Computed values

AgIn2NiBiSb in C2, at 2 GPa
functional: MACE-MPA-0 (machine-learned potential)
remark: without LO-TO splitting
highest Γ-point phonon frequency: 155 1/cm

YAlO$_2$S in P4mm, lattice parameters set to BiAlO$_2$S values
functional: MACE-MPA-0 (machine-learned potential)
remark: without LO-TO splitting
highest Γ-point phonon frequency: 545 1/cm

intermetallic CuAl in Pnma, lattice parameters set to AuAl values
functional: DFT-r2SCAN
remark: without LO-TO splitting
highest Γ-point phonon frequency: 250 1/cm

BeCd$_2$S$_3$ (beryllium cadmium sulfide) in I$\bar{4}$m2
functional: PET-OMAD-S (machine-learned potential)
remark: without LO-TO splitting
highest Γ-point phonon frequency: 521 1/cm

VPd3 in Pm-3m, +0.8% biaxial strain in the (111) plane
functional: DFT-HSE06
remark: not the ground state; without LO-TO splitting
highest Γ-point phonon frequency: 196 1/cm

intermetallic EuCu$_2$Sn$_2$ in C2/m, lattice parameters set to CaCu$_2$Sn$_2$ values
functional: DFT-HSE06
remark: without LO-TO splitting
highest Γ-point phonon frequency: 213 1/cm

NaBaAgGeSe4 in I-4, on the lattice of NaBaAgSnSe4
functional: DFT-PBEsol
remark: without LO-TO splitting
highest Γ-point phonon frequency: 258 1/cm

LaScGa2 in Fm-3m
functional: PET-OMAD-S (machine-learned potential)
remark: without LO-TO splitting
highest Γ-point phonon frequency: 161 1/cm